DFT results

Formula & Symmetry & System & Method & Remark & Result \\
\hline
alpha-Al2O3 & R-3c & Tc on Al's site, charge -1, spin 1/2, about C3 symmetry, nucleus: O with 3 Al at 1.79 to 1.92 Å and 1 Tc at 2.07 Å, 2.07 Å from the atom with the most spin, mean of 3 alike & DD-PBE0 on HSE06 geometries & - & isotropic hyperfine parameter a for ¹⁷O -2.30 MHz; A_dip(¹⁷O) (A∥ = A_iso + 2A_dip) -3.28 MHz; ¹⁷O C_Q 2.19 MHz; integrated spin magnetization in the atom's Voronoi volume 0.025 electrons \\
monoclinic ZrO2 & - & Ga_Zr-Sc_Zr pair, charge -1, spin 1/2, about C1 symmetry, nucleus: O with 1 Ga at 1.92 Å and 2 Zr at 2.03 to 2.15 Å, 2.73 Å from the atom with the most spin & HSE06 & this charge is never the stable one & isotropic hyperfine parameter a for ¹⁷O -3.60 MHz; A_dip(¹⁷O) (A∥ = A_iso + 2A_dip) -3.48 MHz; ¹⁷O C_Q -2.31 MHz; electric field gradient asymmetry parameter 0.21; integrated spin magnetization in the atom's Voronoi volume 0.017 electrons; s-orbital spin population in the atom's PAW sphere 0.001 electrons \\
anatase TiO2 & I41/amd & vanadium (V, which isn't a vacancy) on Ti's site, charge -1, spin 1, about C2v symmetry, nucleus: O with 2 Ti at 1.88 to 1.95 Å and 1 V at 1.97 Å, 1.97 Å from the atom with the most spin, mean of 2 alike & PBEsol on HSE06 geometries & - & isotropic hyperfine parameter a for ¹⁷O 3.83 MHz; A_dip(¹⁷O) (A∥ = A_iso + 2A_dip) -0.17 MHz; integrated spin magnetization in the atom's Voronoi volume -0.005 electrons \\
HfZrO4 & Pc & W on Hf's site next to interstitial H, polar orthorhombic phase, Hf and Zr in alternate (001) planes, charge -2, spin 1/2, about C1 symmetry, nucleus: O with 2 Zr at 2.03 to 2.15 Å and 1 Hf at 2.12 Å, 3.25 Å from the atom with the most spin & DD-PBE0 on HSE06 geometries & - & isotropic hyperfine parameter a for ¹⁷O -6.41 MHz; A_dip(¹⁷O) (A∥ = A_iso + 2A_dip) -1.54 MHz; ¹⁷O C_Q 1.80 MHz; integrated spin magnetization in the atom's Voronoi volume 0.014 electrons \\
monoclinic HfO2 & - & F_O-Sr_Hf pair, charge 0, spin 1/2, on the O site with 3 Hf at a mean 2.08 Å, about C1 symmetry, nucleus: O with 2 Hf at 2.03 to 2.10 Å, 1 O at 2.09 Å and 1 Sr at 2.37 Å, with the most spin & DD-PBE0 on HSE06 geometries & this charge is never the stable one & isotropic hyperfine parameter a for ¹⁷O -51.6 MHz; A_dip(¹⁷O) (A∥ = A_iso + 2A_dip) -90.2 MHz; ¹⁷O C_Q -9.06 MHz; integrated spin magnetization in the atom's Voronoi volume 0.554 electrons \\
beta-Ga2O3 & - & Fe_Ga-Si_Ga pair, charge +1, spin 5/2, on the Ga site with 4 O at a mean 1.84 Å and the Ga site with 6 O at a mean 2.00 Å, about Cs symmetry, nucleus: O with 1 Si at 1.65 Å and 1 Fe at 2.10 Å, 2.1 Å from the atom with the most spin & DD-PBE0 on HSE06 geometries & - & isotropic hyperfine parameter a for ¹⁷O -9.74 MHz; A_dip(¹⁷O) (A∥ = A_iso + 2A_dip) -2.42 MHz; ¹⁷O C_Q -3.51 MHz; integrated spin magnetization in the atom's Voronoi volume 0.065 electrons \\
bixbyite In2O3 & Ia-3 & Cd_In, charge 0, spin 1/2, on the In site with 6 O at a mean 2.19 Å, about C2 symmetry, nucleus: O with 1 Cd at 2.14 Å and 3 In at 2.19 to 2.24 Å, with the most spin, mean of 2 alike & PBEsol on HSE06 geometries & - & isotropic hyperfine parameter a for ¹⁷O -16.5 MHz; A_dip(¹⁷O) (A∥ = A_iso + 2A_dip) -30.3 MHz; ¹⁷O C_Q -3.81 MHz; integrated spin magnetization in the atom's Voronoi volume 0.193 electrons \\
alpha-quartz SiO2 & - & N_O-Li_i pair, charge -1, spin 1/2, about C1 symmetry, nucleus: O with 2 Si at 1.62 to 1.71 Å, 1.71 Å from the atom with the most spin & DD-PBE0 on HSE06 geometries & this charge is never the stable one & isotropic hyperfine parameter a for ¹⁷O -126 MHz; A_dip(¹⁷O) (A∥ = A_iso + 2A_dip) -24.1 MHz; ¹⁷O C_Q -3.99 MHz; integrated spin magnetization in the atom's Voronoi volume 0.152 electrons \\
InGaZnO4 & P2/m & Ga on Zn's site next to Li on Zn's site, Ga and Zn ordered in rows, charge +1, spin 1/2, about C1 symmetry, nucleus: O with 2 Ga at 1.85 to 2.12 Å and 2 Zn at 2.05 to 2.06 Å, 2.62 Å from the atom with the most spin & DD-PBE0 on HSE06 geometries & - & isotropic hyperfine parameter a for ¹⁷O -7.88 MHz; A_dip(¹⁷O) (A∥ = A_iso + 2A_dip) -11.7 MHz; ¹⁷O C_Q -3.09 MHz; integrated spin magnetization in the atom's Voronoi volume 0.063 electrons \\
antiferrodistortive TiSrO3 & - & Ru_Ti, charge -1, spin 1/2, about C4h symmetry, nucleus: O with 1 Ti at 1.84 Å, 1 Ru at 2.03 Å and 4 Sr at 2.75 to 2.78 Å, 2.03 Å from the atom with the most spin, mean of 2 alike & r2SCAN on HSE06 geometries & some of the distortion may be the host's own; in a test radical the isotropic part was over 25% off the all-electron value & isotropic hyperfine parameter a for ¹⁷O -0.23 MHz; A_dip(¹⁷O) (A∥ = A_iso + 2A_dip) 1.09 MHz \\
cubic Y2O3 & - & Ge_Y-Ge_Y pair, charge +1, spin 1/2, on the Y site with 6 O at a mean 2.28 Å and the Y site with 6 O at a mean 2.28 Å, about C1 symmetry, nucleus: O with 3 Y at 2.17 to 2.23 Å, 2.59 Å from the atom with the most spin & r2SCAN on HSE06 geometries & this charge is never the stable one; in a test radical the isotropic part was over 25% off the all-electron value & isotropic hyperfine parameter a for ¹⁷O -43.6 MHz; A_dip(¹⁷O) (A∥ = A_iso + 2A_dip) -9.88 MHz \\
α-quartz GeO2 & P3121 & Al on Ge's site next to N on O's site, charge +1, spin 1/2, about C1 symmetry, nucleus: O with 1 N at 1.33 Å and 1 Ge at 1.88 Å, part of the defect, 1.33 Å from the atom with the most spin & PBEsol on HSE06 geometries & - & isotropic hyperfine parameter a for ¹⁷O -15.5 MHz; A_dip(¹⁷O) (A∥ = A_iso + 2A_dip) -51.9 MHz; ¹⁷O C_Q -11.7 MHz; integrated spin magnetization in the atom's Voronoi volume 0.305 electrons \\